Computed values

ilmenite-type MgSnO$_3$ (11-20) (R-3, #148) (5.3 Å film) was studied in CHGNet 0.3.0 (machine-learned potential), where its specific surface energy equals 0.97 J m⁻².

tetragonal NaC (110) (I4$_1$/acd, #142) (7.2 Å film) was studied in DFT-PBE, where its valence band maximum below the vacuum level equals 4.91 eV.

rhombohedral TlBiTe$_2$ (10-10) (R-3m, #166) (6.6 Å film) was studied in RPBE, where its electron affinity χ equals 4.04 eV.

trigonal MgBrI (P3m1, #156) was studied in PET-OMAD-S+D3(BJ) (machine-learned potential), where its V/N equals 27.9 Å³/atom.